Compound; Symmetry; Case; Method; Remark; Highest-frequency Γ mode without LO–TO splitting [1/cm]
Hf3TiGe2; Fmm2; -; r²SCAN; without LO-TO splitting; 271
ordered Mg0.5Cd0.25Zn0.25Se; P-4m2; -; GGA-PBEsol; without LO-TO splitting; 327
RuZn2; P4/mmm; -; MACE-MPA-0 (machine-learned potential); without LO-TO splitting; 268
TiIn; P4/mmm; on the lattice of MnIn; GGA-PBEsol; without LO-TO splitting; 307